r2SCAN meta-GGA gives cubic ordered RuAl0.75Ga0.25 (Im-3m, cubic) a volume of 13.3 Å³/atom.
HSE06 hybrid DFT gives orthorhombic Cs2VI3F (Immm, orthorhombic) (uniaxial strain ∥ [010]: +3%, transverse dimensions constant) (remark: without LO-TO splitting) a top optical phonon of 232 cm-1.
optB88-vdW gives tetragonal ordered Ti0.5Zr0.5In0.5Ga0.5 (P4mm, tetragonal) a calculated band gap of 0.00 eV.
GFN1-xTB (tight binding) predicts that orthorhombic cobalt monosilicide (Pnma, orthorhombic) ((001)-plane biaxial strain: +2.4%, cell clamped out of plane) (remark: doubtful: it relaxed to a cell whose proportions differ from the given one's by over 8%) has a lowest optical phonon at the zone centre (negative if imaginary) of 107.0 cm⁻¹.
r2SCAN meta-GGA gives brownmillerite-type Sr2In2O5 (-2.4% (100) biaxial strain) a static permittivity of 13.0.
GAM predicts that tetragonal CaZn2GeSi (I-4m2, tetragonal) has a density of states within about 0.2 eV of the Fermi level of 0.123 states/eV per atom.
HSE06 hybrid DFT gives tetragonal NbSiBi (P4/nmm, tetragonal) an elastic constant C33 of 206.6 GPa, an elastic constant C44 of 105.1 GPa, a Poisson's ratio (Hill average) of 0.205, a longitudinal speed of sound in a polycrystal of 5.181 km/s, a transverse speed of sound in a polycrystal of 3.155 km/s and an elastic Debye temperature of 387.6 K.
Stillinger-Weber (force field) gives triclinic Cd4Zn2Se2Te3S (P1, triclinic) (+2% (100) biaxial strain) a lowest optical phonon at the zone centre (negative if imaginary) of 64.24 cm⁻¹.